{"compound": "Sc2CoRh3Sn2", "space_group": "Fmmm, No. 69", "system": "uniaxial strain ε = +3% along [100]", "method": "HSE12s", "density of states within about 0.2 eV of the Fermi level [states/eV per atom]": 0.373}